Simulation summary

a t-Hf0.5Zr0.5O2 (101) slab in vacuum (P42/nmc, 6 cation layers) (indexed on a 3.6 × 3.6 × 5.2 Å cell, Hf and Zr in alternate planes, bare, doped with 2 Lu for Hf and 1 O vacancy per 45 Å² cell, dopants in the outermost cation layer) was studied in PBEsol on r²SCAN+rVV10 geometries (remark: the same calculation in r2SCAN+rVV10 missed its lab check; the doped film is only metastable; the doped film is only metastable with the dopants in the middle; includes a rearrangement of a face with the dopants in the middle), where its Lu segregation energy relative to the film center, negative when favorable equals -0.389 eV per Lu.